DFT results

[PBEsol] AuInTe2 (I-42d): volume per atom = 33 Å³/atom
[PET-OMAD-S (machine-learned potential)] Ru₄AlGe₃ (Im3̄m): volume per atom = 13 Å³/atom
[rVV10] Sb4Se3 (Pnma), at 1 GPa: volume per atom = 31 Å³/atom
[r2SCAN+rVV10] CoAlSi (F4̄3m): volume per atom = 13 Å³/atom
[PET-OMAD-S (machine-learned potential)] Ga₂Sb (P6₃/mmc), under uniaxial strain of +1.2% in the [0001] direction: volume per atom = 21 Å³/atom
[PET-OMat-S (machine-learned potential)] half-Heusler TaRhSn: volume per atom = 20 Å³/atom
[PET-OMat-S (machine-learned potential)] MnFeAl (Fmm2): volume per atom = 12 Å³/atom
[HSE06] BaPdPt₂O₆ (Cmmm): volume per atom = 13 Å³/atom
[LDA] Mg₂NbIn (P4/mmm): volume per atom = 19 Å³/atom
[MACE-MPA-0 (machine-learned potential)] Pd₃Si₂ (R3̄m), -1.2% (0001) biaxial strain: volume per atom = 15 Å³/atom
[LDA] TiCu2 (P6/mmm): volume per atom = 12 Å³/atom
[LDA] CdZn₂S₃ (P3m1), +2.4% (112̄0) biaxial strain: volume per atom = 21 Å³/atom